Calculated properties

At the binary-encounter-Bethe (BEB) theory on G0W0 levels//ωB97X-D3(BJ) level, gaseous SiH2(NHtBu)2 (name: bis(tert-butylamino)silane (BTBAS)) (remark: not checked against measurements) shows a total electron-impact ionization cross section at 70 eV of 32.7 Å², a total electron-impact ionization cross section at 100 eV of 31.6 Å², a total electron-impact ionization cross section at 200 eV of 24.8 Å², a total electron-impact ionization cross section at 500 eV of 14.4 Å² and a total electron-impact ionization cross section at 1000 eV of 8.68 Å².

At the binary-encounter-Bethe (BEB) theory on Hartree-Fock orbitals with an ωB97M-V threshold level, gaseous NbCl4(NEtMe) (name: tetrachloro(ethylmethylamido)niobium) (remark: not checked against measurements) shows a total electron-impact ionization cross section at 70 eV of 25.2 Å², a total electron-impact ionization cross section at 100 eV of 24.6 Å², a total electron-impact ionization cross section at 200 eV of 19.5 Å², a total electron-impact ionization cross section at 500 eV of 11.4 Å² and a total electron-impact ionization cross section at 1000 eV of 6.88 Å².